First-principles data

compound & case & method & mass-weighted displacement ΔQ between the charge states (0/-1) [amu^½ Å] & largest displacement of an atom between the charge states (0/-1) [Å] \\
\hline
4H-carborundum & (Mg$_{\mathrm{Si}}$ + C$_{\mathrm{i}}$) complex, at the k site of Si, total magnetic moment 0 μ_B for q = 0 and 1 μ_B for q = -1 & HSE06 & 2.44 & 0.52 \\